Simulation summary

Zr2PdMn3Al2 [P3m1]; r²SCAN; net magnetic moment 1.26 μB/atom
Sn2NiF6 [No. 147], AFM, alternating (10-11) planes; HSE06; net magnetic moment 0.00 μB/atom
ScCr2Ge2 [I4/mmm]; HSEsol; net magnetic moment 0.00 μB/atom
Co3Sn4 [No. 166]; PBEsol+SOC; net magnetic moment 0.20 μB/atom
MnPd2PtNi4 [No. 123]; vdW-DF2; net magnetic moment 0.82 μB/atom
Co4AuSn5 [No. 123]; LAK; net magnetic moment 0.44 μB/atom
CoPt [No. 164]; TASK; net magnetic moment 1.17 μB/atom; vs measured: CoPt (CuAu type, P4/mmm): saturation moment per atom 1 μB (0 K, ordered state)
BaNiC2O6 [No. 166]; LDA+U (remark: not the ground state); net magnetic moment 0.20 μB/atom
CrPt4Ni3 [No. 139], under uniaxial strain of -3.6% in the [001] direction, other dimensions fixed; PBEsol; net magnetic moment 0.40 μB/atom
MnCo2Sn [No. 225], biaxially strained by +1% in the (111) plane; HSEsol; net magnetic moment 1.53 μB/atom; vs measured: unstrained MnCo2Sn (Fm-3m): saturation moment per atom 1.24 μB (low temperature compared to Tc, SQUID magnetometry)
FePt2Ni3 [No. 47], at a pressure of 4 GPa; PBEsol (remark: doubtful: two programs disagree under PBEsol); net magnetic moment 0.89 μB/atom
Pd3Co2 [Cmmm], spins parallel; HSE06; net magnetic moment 0.99 μB/atom
K2UBr6 [No. 225]; PBEsol; net magnetic moment 0.22 μB/atom
Ba2CuFeO3S [P4/nmm], -1.2% biaxial strain in the (100) plane; mBEEF; net magnetic moment 0.62 μB/atom
NdIrInGa4 [No. 123]; PBEsol; net magnetic moment 0.47 μB/atom
SrPb3V2O8 [Amm2], on the lattice of Ba3SrV2O8; r²SCAN; net magnetic moment 0.14 μB/atom